Computed values

With r²SCAN, we obtain for Sc₅Y₂ in C2/m, monoclinic a resistivity times mean free path along worst axis of 45.1 ×10⁻¹⁶ Ω m².
With r2SCAN+rVV10, we obtain for C10H14MgN4O8 in P-1 a formation energy of -0.6 eV/atom.
With r²SCAN, we obtain for ZnMgCa in P2₁/c, monoclinic a field gradient Vzz (Ca) of -1.45 ×10²¹ V/m², a field gradient's asymmetry (Ca) of 0.77, a quadrupole coupling size (Ca) of 1.43 MHz, a highest NQR line (Ca) of 0.287 MHz, a field gradient Vzz (Mg) of -1.06 ×10²¹ V/m² and a field gradient's asymmetry (Mg) of 0.93.
With r2SCAN+rVV10, we obtain for Sn₂CrTl₃Te₆ in C2/m, monoclinic a sizes of spin moments (with spin-orbit coupling, Cr) of 3.12 μB.
Calculations on Ni₂LiP₂ in I4/mmm, tetragonal with r²SCAN yield a shear modulus of 48.1 GPa, a Young's modulus of 129 GPa, a Poisson ratio of 0.34, a density of 4.85 g/cm³, a hydrostatic bulk modulus of 130 GPa and a universal anisotropy index of 1.3.
Calculations on MnAg₂Na₂Cl₆ in C2/m, monoclinic with HSE06 yield a theoretical least direct gap of 4.30 eV.
Calculations on K₄GeP₄S₁₂ in C2/c, monoclinic with r2SCAN+rVV10 yield an elastic constant (C11) of 24.4 GPa, an elastic constant (C12) of 8.8 GPa, an elastic constant (C13) of 8.7 GPa, an elastic constant (C22) of 24.3 GPa, an elastic constant (C23) of 12.5 GPa and an elastic constant (C33) of 41.4 GPa.
With r²SCAN, we obtain for GaInPt in Pnma, orthorhombic a volume of 20 Å³/atom.
With r2SCAN+rVV10, we obtain for U₂LaK₃Te₆ in C2/m, monoclinic an electron mass (along b) of 0.44 m_e, an electron mass (at 6° from the normal to the bc plane) of 0.50 m_e and an electron mass (at 6° from c) of 0.72 m_e.
With r²SCAN, we obtain for SrSbAsO₆ in P312, trigonal a volume of 14 Å³/atom.
With r2SCAN+U, we obtain for CsAcW2O7 in P4/mmm a field gradient Vzz (Cs) of 1.88 ×10²¹ V/m², a field gradient's asymmetry (Cs) of 0.00, a quadrupole coupling size (Cs) of 0.156 MHz, a highest NQR line (Cs) of 0.033 MHz, a field gradient Vzz (Ac) of -3.94 ×10²¹ V/m² and a field gradient's asymmetry (Ac) of 0.00.
Calculations on Na2PbInCl5 in Cmc21 with r2SCAN+rVV10 yield a theoretical band gap of 2.6 eV.
Calculations on AuKSe in Cmcm, orthorhombic with r2SCAN+rVV10 yield a hole mass (along c) of 0.52 m_e, a hole mass (along a) of 0.98 m_e and a hole mass (along b) of 2.7 m_e.
With r2SCAN+rVV10, we obtain for Cu₃La₄Sb₈ in P4̄m2, tetragonal an interband ε2 (0.5 eV) of 31, an interband ε2 (0.75 eV) of 23, an interband ε2 (1 eV) of 17, an interband ε2 (1.25 eV) of 12, an interband ε2 (1.5 eV) of 9.5 and an interband ε2 (2 eV) of 12.
Calculations on ZnCo₂ in C2/m, monoclinic with r²SCAN yield a formation energy of 0.0 eV/atom.
With r2SCAN+rVV10, we obtain for C₇H₆O₂S₅ in P2₁, monoclinic a nearest neighbours (C–H) of 1.09 Å, a nearest neighbours (C–C) of 1.36 Å, a nearest neighbours (C–O) of 1.39 Å and a nearest neighbours (C–S) of 1.65 Å.
Calculations on ordered Mg₀.₄Zn₀.₆ in Cmce, orthorhombic with r²SCAN yield an electrons per atom (filled shells, Zn 3d) of 10 and a band centre from the Fermi level (filled shells, Zn 3d) of -7.89 eV.
Calculations on RuRh2Pd in R-3m with r²SCAN yield a reflectance (450 nm) of 75 %, a reflectance (550 nm) of 79 %, a reflectance (633 nm) of 81 % and a reflectance (650 nm) of 81 %.
With r²SCAN, we obtain for half-Heusler SnIrNb a gap slope with pressure of -0.6 meV/GPa, a theoretical gap slope with log volume of 0.10 eV, a theoretical least direct gap slope with log volume of -0.11 eV and a hydrostatic bulk modulus of 187 GPa.
With r2SCAN+U, we obtain for MoAcO₃ in Imma, orthorhombic an electrons per atom (filled shells, Ac 6d) of 1.1, a band centre from the valence band top (filled shells, Ac 6d) of -4.15 eV, an electrons per atom (filled shells, Ac 5f) of 0.4, a band centre from the valence band top (filled shells, Ac 5f) of -3.65 eV, an electrons per atom (filled shells, Mo 4d) of 4.1 and a band centre from the valence band top (filled shells, Mo 4d) of -2.81 eV.
Calculations on FeZrAs in I4/mmm, tetragonal with r²SCAN yield a resistivity times mean free path along worst axis of 21.9 ×10⁻¹⁶ Ω m² and a spin polarisation of current of 10 %.
Calculations on K2Fe(HPO4)(H2PO4)F2 in P21 with r2SCAN+U yield a hole mass (along b) of 3.5 m_e, a hole mass (at 8° from a) of 5.3 m_e and a hole mass (at 8° from the normal to the ab plane) of 29 m_e.
Calculations on Sc5Te in Cm with r²SCAN yield a mean Bader basin volume (Sc) of 20.2 Å³ and a mean Bader basin volume (Te) of 36.5 Å³.
With r²SCAN, we obtain for Sc₄COS₂ in P2/m, monoclinic a volume of 15 Å³/atom.